First-principles data

formula & symmetry & system & method & remark & result \\
\hline
Mn1 Pb4 & Fmmm, No. 69 & +2% equibiaxial strain in (001) & DFT (r2SCAN) & not the ground state & net moment 0.00 μB/atom \\
NbMoCo6 & P-6m2 & - & MACE-MPA-0 (machine-learned potential) & - & shear modulus (Hill average) 107.2 GPa; Young's modulus (Hill average) 279.0 GPa; elastic constant C11 392.8 GPa; elastic constant C12 161.3 GPa; elastic constant C13 143.4 GPa; elastic constant C33 416.2 GPa \\
C4 Cr2 Ta1 Zr1 & P2/m, No. 10 & - & DFT-PBEsol & not the ground state & bulk modulus 261 GPa \\
B7 N2 P5 & I-4m2, No. 119 & - & hybrid DFT (HSE06) & - & computed smallest direct gap 1.384 eV; median energy of the optical transitions 7.658 eV \\
ordered In0.75Al0.25P0.5Sb0.5 & Amm2, No. 38 & - & hybrid DFT (HSE06) & - & computed smallest direct gap 0.647 eV \\
As2 Ga4 N1 P1 & R3m, No. 160 & - & revTPSS & - & computed band gap 0.00 eV \\
Fe1 S2 Se2 W1 & C2/m, No. 12 & - & HLE17 & - & net moment 0.51 μB/atom \\
Ag3 As2 La1 & P-3m1, No. 164 & - & GW (G0W0 from HSE06) & - & onset of strong absorption (10 per μm) 1.087 eV; reflectance at 589 nm 50.04 %; refractive index at 589 nm 3.922; extinction coefficient at 589 nm 2.678; refractive index at 193 nm 1.525; extinction coefficient at 193 nm 1.909 \\
H1 I2 Sc1 & R3m, No. 160 & - & r2SCAN+D3(BJ) & - & bulk modulus 29 GPa \\
Ag1 Ni2 S4 V1 & P-42m, No. 111 & +2% equibiaxial strain in (001) & MACE-MPA-0 (machine-learned potential) & - & volume 21.6 Å³/atom \\
Co2 Cu2 Ni1 & C2/m, No. 12 & uniaxial [010] strain of -1% & DFT-PBEsol & - & volume 10.7 Å³/atom \\
Ag1 Mo1 Ru5 W1 & Amm2, No. 38 & +1.6% equibiaxial strain in (001) & DFT (r2SCAN) & - & volume 14.7 Å³/atom \\
iron(III) selenide & R-3, No. 148 & magnetic moments reversed on every other (10-10) plane & DFT-PBEsol & - & density of states within about 0.4 eV of the Fermi level 1.045 states/eV per atom; largest spin moment on one atom 1.555 μB; energy relative to the ferromagnetic start -2.33 meV per Fe atom \\
Ba1 Cu2 Mg1 P2 & P-3m1, No. 164 & (10-10) plane strained biaxially by +3%, remaining dimensions unchanged & v2-sregTM & - & density of states within about 0.2 eV of the Fermi level 0.126 states/eV per atom \\
oxygen & Cmcm, No. 63 & initial symmetry P-1 & HSE06+D3(BJ) & doubtful: it relaxed to a cell whose proportions differ from the given one's by over 8% & computed band gap 2.33 eV \\
Al1 Ir7 & Fm-3m, No. 225 & - & hybrid DFT (HSE06) & - & density of states within about 0.2 eV of the Fermi level 0.638 states/eV per atom \\